| crystal | symmetry | system | theory | remark | result |
|---|---|---|---|---|---|
| PtPd$_{3}$Ni$_{4}$ (100) | I4/mmm, no. 139 | 7.5 Å thick | EAM (force field) | - | γ$_{surf}$ 1.83 J/m^2 |
| Zr$_{5}$RuCo$_{4}$ | P4/mmm, no. 123 | - | DFT-PBEsol | - | minimum optical phonon frequency ω$_{min}$ at the Γ point (imaginary modes negative) 44.07 1/cm |
| Ru3Ge | P63/mmc | - | LAK | doubtful: the average over energy may be far from the value at the Fermi level itself, and can even change the other way | DOS within ~0.4 eV of E$_{F}$ 1.305 states/eV per atom |
| MgCd$_{3}$S$_{2}$Te$_{2}$ | Cm, no. 8 | - | PET-OMat-S (machine-learned potential) | - | enthalpy of formation -0.69 eV atom⁻¹ |
| ZrPdAg (10-10) | P6$_{3}$/mmc, no. 194 | 12.3 Å thick | HSE12s | - | DOS within ~0.2 eV of E$_{F}$ 0.645 states/eV per atom |
| Hf$_{2}$C (10-11) | R-3m, no. 166 | 11.1 Å thick | DFT-PBEsol | - | work function φ 3.37 eV |
| FePt$_{2}$ (001) | I4/mmm, no. 139 | 17.0 Å thick | WC | - | work function φ 5.25 eV |
| serrabrancaite (H$_{2}$MnPO$_{5}$) | - | - | DFT-PBEsol | not the ground state | maximum local spin moment 3.318 μB |
| La$_{4}$AsPTe$_{2}$ | Pmm2, no. 25 | - | DFT-HSE06 | - | enthalpy of formation -1.87 eV atom⁻¹ |
| Sc$_{3}$RhGaAl$_{2}$Sn$_{2}$ | Amm2, no. 38 | - | DFT-PBEsol | - | elastic-constant Debye temperature T$_{D}$ 393.1 K |
| ZnSn2Bi | R3m | (11-20) surface, 6.5 Å film | DFT-r2SCAN | doubtful | DOS within ~0.2 eV of E$_{F}$ 0.311 states/eV per atom |
| Ca$_{2}$LaTaO$_{6}$ (010) | C2/m, no. 12 | 5.9 Å thick | DFT-HSE06 | - | electron affinity χ 2.08 eV |